First-principles data

monoclinic Al2In4N3Sb3 in Cm by GGA-PBE => density 5.914 g/cm³, mean distance to the nearest neighbour 2.233 Å, lattice constant a 5.806 Å, lattice constant b 10.11 Å, lattice constant c 9.006 Å, β of the conventional cell 102.1 °
monoclinic TiBa2OF6 in Cc, -3% uniaxial strain along [010] by PET-OMat-S (machine-learned potential) => energy relative to the unstrained cell 2.496 meV/atom, uniaxial stress, positive in tension -1.641 GPa
Al4P3Sb in R3m, +1% uniaxial strain along [0001] by GGA-PBE => lattice constant a 4.005 Å, lattice constant c 39.91 Å, density 2.899 g/cm³, mean distance to the nearest neighbour 2.425 Å, shortest distance from Al to its first shell of neighbours 2.392 Å, longest distance from Al to its first shell of neighbours 2.689 Å
monoclinic ZrCl4 in P2/c, -1.2% biaxial strain in the (010) plane by PBE+D3(BJ) => energy relative to the unstrained cell 0.951 meV/atom, mean in-plane stress, positive in tension -0.353 GPa